First-principles data

According to r2SCAN, a neutral vacancy on the P sublattice (VP) in MoPO5 (#85) (periodic cell with 28 atoms) has a net spin magnetization integrated over the cell of 1.001 μB and a largest local spin magnetic moment μ_spin of 0.135 μB.